Compound & Symmetry & System & Functional & Bond length r(H–Mo) in the defect centre [Å] \\
\hline
2H-MoS$_2$ & #194 & Cl substituting for S complexed with the H interstitial, 2H structure with measured lattice constants, Cs-symmetric defect in charge state 0 & GGA-PBEsol & 1.641 \\